Simulation summary

At the DFT (r2SCAN) level, a Ga atom (bonded to 4 O; 3.22 Å from the defect) at an O vacancy holding two H (charge 0; as two H on metals; the missing O was bonded to 1 In and 2 Ga; nearest metals Ga at 2.0 Å, In at 2.1 Å, Ga at 2.5 Å, In at 3.0 Å and Ga at 3.4 Å) in amorphous indium gallium zinc oxide with an atomic ratio of In:Ga:Zn = 2:3:1 (remark: not checked against measurements; a learned potential made the glass; with the core hole its sign may differ) shows an initial-state Ga 1s core-level shift (CLS) from the mean Ga binding energy in the defect-free film of -0.10 eV and a change in the atom's initial-state Ga 1s binding energy on introducing the defect of -0.01 eV.
According to DFT (r2SCAN), a Ga atom (bonded to 4 O; to 5 O without the defect; 3.72 Å from the defect) at an O vacancy with one H 3.0 Å away (charge -1; as H on metal; the missing O was bonded to 3 Ga; the metals nearest to the vacant site are Ga at 1.4 Å, Ga at 1.7 Å, Ga at 2.2 Å, Ga at 3.5 Å and Ga at 3.5 Å) in amorphous oxide of In and Ga in the atomic ratio 1:5 (remark: not checked against measurements; a learned potential made the glass; metals trap two of the electrons, and in HSE06 such forms are almost never as stable as charge +1; includes a lasting rearrangement of the glass; without the cell's charged background, about 0.2 eV higher per unit of positive charge; with the core hole its sign may differ) has an initial-state Ga 1s core-level shift (CLS) from the mean Ga binding energy in the defect-free film of -0.10 eV and a change in the atom's initial-state Ga 1s binding energy on introducing the defect of -0.07 eV.
According to DFT (r2SCAN), a Ga atom (bonded to 4 O; 2.70 Å from the defect) at an O vacancy (charge +2; the missing O was bonded to 1 In and 2 Ga; nearest metals Ga at 1.8 Å, In at 2.4 Å, Ga at 2.7 Å, Ga at 3.2 Å and In at 3.6 Å) in amorphous indium gallium zinc oxide with an atomic ratio of In:Ga:Zn = 1:1:2 (remark: not checked against measurements; a learned potential made the glass; without the cell's charged background, about 0.2 eV higher per unit of positive charge; with the core hole its sign may differ) has an initial-state Ga 1s core-level shift (CLS) from the mean Ga binding energy in the defect-free film of 0.43 eV and a change in the atom's initial-state Ga 1s binding energy on introducing the defect of 0.19 eV.
At the DFT (r2SCAN) level, a Ga atom (bonded to 4 O; 3.01 Å from the defect) at an O vacancy holding one H (charge +1; as H on metal; the missing O was bonded to 3 Ga; nearest metals Ga at 1.7 Å, Ga at 1.9 Å, Ga at 2.3 Å, Ga at 3.0 Å and Ga at 3.7 Å) in amorphous-phase Ga2O3 (remark: not checked against measurements; a learned potential made the glass; without the cell's charged background, about 0.2 eV higher per unit of positive charge; with the core hole its sign may differ) shows an initial-state Ga 1s core-level shift (CLS) from the mean Ga binding energy in the defect-free film of 0.40 eV and a change in the atom's initial-state Ga 1s binding energy on introducing the defect of 0.16 eV.
At the DFT (r2SCAN) level, a Ga atom (bonded to 4 O; 2.75 Å from the defect) at an O vacancy with one H 3.9 Å away (charge -1; as H on metal; the missing O was bonded to 4 Zn; the metals nearest to the vacant site are Zn at 1.6 Å, Zn at 1.8 Å, Zn at 1.9 Å, Zn at 2.1 Å and Zn at 2.9 Å) in amorphous Ga-Zn oxide (Ga:Zn = 1:2) (remark: not checked against measurements; a learned potential made the glass; it may ionize in a larger cell; metals trap two of the electrons, and in HSE06 such forms are almost never as stable as charge +1; without the cell's charged background, about 0.2 eV higher per unit of positive charge; with the core hole its sign may differ) shows an initial-state Ga 1s core-level shift (CLS) from the mean Ga binding energy in the defect-free film of -0.34 eV and a change in the atom's initial-state Ga 1s binding energy on introducing the defect of -0.09 eV.
According to DFT (r2SCAN), a Ga atom (bonded to 4 O; 3.85 Å from the defect) at interstitial H (charge -1; as H on metal; nearest metals Ga at 1.6 Å, Ga at 1.6 Å, Ga at 2.9 Å, Ga at 3.0 Å and Ga at 3.3 Å) in amorphous oxide of Ga and Zn in the atomic ratio 5:1 (remark: not checked against measurements; a learned potential made the glass; usually not the lowest form at this charge; without the cell's charged background, about 0.2 eV higher per unit of positive charge; with the core hole its sign may differ) has an initial-state Ga 1s core-level shift (CLS) from the mean Ga binding energy in the defect-free film of 0.09 eV and a change in the atom's initial-state Ga 1s binding energy on introducing the defect of -0.10 eV.
At the DFT (r2SCAN) level, a Ga atom (bonded to 4 O; 3.75 Å from the defect) at an O vacancy (charge 0; the missing O was bonded to 1 Ga and 3 Zn; nearest metals Ga at 1.4 Å, Zn at 1.7 Å, Zn at 1.8 Å, Zn at 2.5 Å and Zn at 3.5 Å) in amorphous In-Ga-Zn oxide (In:Ga:Zn = 1:3:6) (remark: not checked against measurements; a learned potential made the glass; with the core hole its sign may differ) shows an initial-state Ga 1s core-level shift (CLS) from the mean Ga binding energy in the defect-free film of 0.09 eV and a change in the atom's initial-state Ga 1s binding energy on introducing the defect of 0.06 eV.